First-principles data

V_O defect in amorphous InGaZnO4, mean of 7 O sites, each with 2 Ga + 1 Zn nearest neighbours
functional: HSE
remark: a learned potential made the glass; not checked against measurements; the RPA puts such levels lower in energy; some of its traps are shallow in r2SCAN, and may ionise in a larger cell
(+2/0) CTL below the CBM: -0.33 eV
EC − ε(+2/0) after any downhill hop in each charge state: -0.29 eV

gas-phase reaction GeCl2(NMe3) → GeCl2 + NMe3
functional: r2SCAN-D4//PBE0-D3(BJ)
remark: not checked against measurements
bond dissociation enthalpy (BDE) at 298 K: 112.7 kJ mol⁻¹

LaPt2B (space group P6222, hexagonal), r2SCAN lattice parameters and atomic positions
functional: r2SCAN + spin-orbit coupling
Fermi velocity averaged over the Fermi surface: 4.11 ×10⁵ m/s

aqueous conversion of [Zr(OH)5(H2O)]⁻ (distorted octahedral, singlet) to [Zr(OH)5]⁻ (trigonal bipyramidal, singlet), H₂O(l) used to balance the equation
functional: r2SCAN-D4/SMD//B3LYP-D4 with no outer waters
remark: not checked against measurements
standard Gibbs energy change (ΔG°, 25 °C): 1.0 kJ mol⁻¹

stepwise complex formation reaction [Cu(H2O)6]²⁺ + F⁻ ⇌ [CuF(H2O)5]⁺ + H2O in aqueous medium
functional: PBE0-D3(BJ)/SMD//B3LYP-D4 with no outer waters
remark: the same calculation in ωB97M-V/SMD missed its lab check; the method's mean absolute error on like measurements is 8.8 log units
log K for binding at 25 °C: 16.0

a shorted capacitor of wurtzite AlN (0001) between Pd(110) electrodes, 8 cation planes thick, fcc Pd strained to fit the film, abrupt single-domain model
functional: PBEsol on r2SCAN+rVV10 geometries
remark: the same calculation in r2SCAN+rVV10 missed its lab check; includes any change in the interface's bonding
ΔφBn on switching P from pointing toward the electrode to pointing away from it: 0.82 eV

NbRh3 (space group Pm-3m)
functional: RPBE
remark: not checked against measurements
spin-summed Fermi surface area: 32.4 Å⁻²
Fermi velocity averaged over the Fermi surface: 5.82 ×10⁵ m/s
density of states at the Fermi level: 0.578 states/(eV atom)

Be-substituted rocksalt MgO (1 Be_Mg per 16-f.u. cell), (001) film, biaxial ε∥ = -2%, SG Cm, pc axes a ≤ b
functional: r2SCAN+rVV10
remark: not checked against measurements
a-axis length: 4.091 angstrom
lattice parameter b: 4.091 angstrom
c: 4.228 angstrom
V/f.u.: 17.69 Å3
largest deviation of α, β or γ from 90°: 0.2 degrees

AlSb (space group F-43m), interstitial Cl
functional: HSE
remark: a lower state may be missing; not converged with the cell's size; spin-orbit coupling matters here, and is left out; this method missed its lab check
(+1/−1) CTL above the VBM: 0.49 eV
(+1/−1) CTL below the CBM: 1.26 eV

the gas-phase dissociative electron attachment e⁻ + ClF → Cl + F⁻
functional: PBE0-D3(BJ)//ωB97X-D3(BJ)
remark: not checked against measurements
thermochemical threshold Eth(0 K): -0.68 eV

Ru (space group P63/mmc, hexagonal), kink in the alternating A- and B-type close-packed steps on the (0001) surface, averaged over ruthenium atoms having 9 neighbors within a 3.15 Å radius and over type A and type B step edges, from high-index (-1 3 -2 18) without reconstruction, 6.7 Å between kinks, terraces of width 8.4 Å
functional: GGA-PBEsol
outward relaxation perpendicular to the vicinal surface relative to the bulk-terminated position: -0.08 angstrom
average bond length change relative to bulk: -1.4 %
εd − EF (occupied states only): -2.84 eV

gaseous (tert-butylimido)tris(diethylamido)tantalum (Ta(NtBu)(NEt2)3), N atom (bonded to C and Ta), isolated molecule
functional: r2SCAN ΔSCF on r2SCAN+rVV10 geometries
remark: its lab check passed, but lacked some of these elements
EB(N 1s) (E_vac = 0, calibrated to one experimental line): 401.56 eV
N 1s binding energy shift relative to N bonded to 3 H in gas-phase NH3: -3.96 eV
initial-state component of the N 1s binding energy shift with respect to N coordinated by 3 H atoms in gaseous NH3: -0.99 eV
final-state contribution to the N 1s core-level shift relative to N bonded to 3 H in gas-phase NH3: -2.97 eV